Simulation summary

DFT (r2SCAN) gives monoclinic CuGa15As15At (110) (Cm) a surface energy per unit area of 0.49 J/m².
DFT (r2SCAN) gives orthorhombic ordered LiMg0.25Cd0.5Zn0.25TeBr (010) (Pmc21) a surface energy per unit area of 0.17 J/m².
DFT-PBEsol predicts that orthorhombic TiReB3 (170) (Cmcm) has a surface energy per unit area of 2.78 J/m².
r2SCAN+rVV10 predicts that monoclinic Ag2CdSnSe4 (010) (Pc) has a surface energy per unit area of 0.31 J/m².
DFT (r2SCAN) predicts that orthorhombic GeMo2O6 (310) (Pbcn) has a surface energy per unit area of 0.93 J/m².
DFT (r2SCAN) predicts that rhombohedral Hf6Rh7As3Te4 (3-2-12) (R3) (remark: may be polar) has a surface energy per unit area of 1.44 J/m².
r2SCAN+U gives hexagonal CuBe3AlO5 (11-20) (P63mc) a surface energy per unit area of 1.55 J/m².
DFT (r2SCAN) predicts that the (104) surface of Ta3NbRe4 (I4/mmm) has a surface energy per unit area of 3.60 J/m².
DFT (r2SCAN) predicts that rhombohedral Ba4CuZn3Si19 (11-23) (R3c) has a surface energy per unit area of 0.92 J/m².
DFT (r2SCAN) predicts that tetragonal Pt2CoGa (111) (I4/mmm) has a surface energy per unit area of 1.81 J/m².
DFT (r2SCAN) predicts that orthorhombic Ca2PdO3 (121) (Immm) has a surface energy per unit area of 1.10 J/m².
DFT (r2SCAN) gives cubic FeGa4 (321) (Im-3m) a surface energy per unit area of 1.03 J/m².
DFT (r2SCAN) gives the (123) surface of Ca6Au5 (Immm) a surface energy per unit area of 0.68 J/m².
r2SCAN+rVV10 predicts that chalcopyrite-type LiPN2 (101) (remark: may be polar) has a surface energy per unit area of 2.60 J/m².
r2SCAN+rVV10 gives the (101) surface of CaO3 (P-421m) a surface energy per unit area of 0.89 J/m².
DFT (r2SCAN) gives the (01-12) surface of η-Hf3N2 (R-3m) a surface energy per unit area of 2.47 J/m².
DFT (r2SCAN) predicts that hexagonal Ba9Pd6O2 (20-23) (P-62m) has a surface energy per unit area of 0.38 J/m².
r2SCAN+rVV10 predicts that the (130) surface of Ag2GeTe3 (Cc) has a surface energy per unit area of 0.43 J/m².
DFT (r2SCAN) gives monoclinic LiWIn26P26 (20-1) (Cm) (remark: may be polar) a surface energy per unit area of 0.78 J/m².
r2SCAN+rVV10 gives the (0001) surface of Sc2IrTe6 (P-3m1) a surface energy per unit area of 0.18 J/m².
r2SCAN+rVV10 gives hexagonal K2Ag (11-28) (P63/mmc) a surface energy per unit area of 0.11 J/m².
DFT (r2SCAN) gives hexagonal BeWN2 (0001) (P63mc) (remark: may be polar) a surface energy per unit area of 2.68 J/m².
DFT (r2SCAN) gives hexagonal Ti2TaN3 (10-10) (P63/mmc) a surface energy per unit area of 2.64 J/m².
r2SCAN+rVV10 predicts that rhombohedral ordered Cd0.5Zn0.5Te0.5Se0.5 (01-15) (R3m) (remark: may be polar) has a surface energy per unit area of 0.61 J/m².